* substrate-free SnO₂ film (tetragonal rutile, P42/mnm) with (110) orientation and 6 layers of cations, 2×1 cell, bare, 1 Zn_Sn + 1 V_O per 43 Å² cell, dopants in the second cation layer: r²SCAN+rVV10 (remark: not checked against measurements) solution energy (taking up wurtzite ZnO and giving off rutile SnO2) 2.270 eV per Zn, doping-induced change in the vacuum level difference (dopant-side surface minus opposite surface) -0.07 eV